| Compound | Symmetry | Method | Reflectivity at 450 nm [%] | Reflectivity at 550 nm [%] | Reflectivity at 633 nm [%] | Reflectivity at 650 nm [%] |
|---|---|---|---|---|---|---|
| Rh2IrSe6 | C2/m | r²SCAN | 51 | 53 | 49 | 48 |
| MgRhGe2 | Cmcm | r²SCAN | 50 | 52 | 54 | 54 |
| LiPdH | P4/mmm | r²SCAN | 45 | 37 | 28 | 26 |
| Ni9Ge2Si | P4/mmm | r²SCAN | 60 | 69 | 71 | 71 |
| MnAl2Si | P6_3/mmc | r²SCAN | 41 | 37 | 37 | 37 |
| BaRu4As12 | Im-3 | r²SCAN | 50 | 47 | 42 | 40 |
| Ru2ZnSi | Cmcm | r²SCAN | 52 | 56 | 59 | 60 |
| Th2Al7 | Pbam | r²SCAN | 70 | 71 | 71 | 70 |